Within DFT (PBEsol), a neutral H interstitial (Hᵢ) in Cs₅HF₄ (I4/m) (30-atom host supercell) is found to have a total spin moment m_s of the cell of 1 Bohr magnetons and a largest on-site spin moment of 0.031 Bohr magnetons. Within revPBE0, Sc-site Cd (Cd_{Sc}) in YSc₂Al₃N₆ (P3̄m1) (1/8 substitution) (remark: doubtful) is found to have a total spin moment m_s of the cell of 0.500 Bohr magnetons and a largest on-site spin moment of 0.087 Bohr magnetons. Mg-site Co (Co_{Mg}) in cubic Mg₃N₂ (1/24 substitution) was studied in r2SCAN+rVV10, where its total spin moment m_s of the cell equals 3 Bohr magnetons and its largest on-site spin moment equals 2.352 Bohr magnetons. Within AM05, K substituting for Sr in SrHfO3 (Pnma) (1 in 8) (remark: doubtful) is found to have a total spin moment m_s of the cell of 0.056 Bohr magnetons and a largest on-site spin moment of 0.005 Bohr magnetons.